Computed values

r2SCAN run on monoclinic VZnTeO₆ (No. 15) finished: sizes of spin moments (with spin-orbit coupling, V) = 0.77 μB, net spin moment (with spin-orbit coupling) = 1.00 μB per formula unit
r2SCAN run on orthorhombic silver zinc scandium fluoride Ag₂ZnScF₇ (No. 44) finished: mean Bader charge (Ag) = 0.81 e, mean Bader charge (Zn) = 1.54 e, mean Bader charge (Sc) = 2.25 e, mean Bader charge (F) = -0.77 e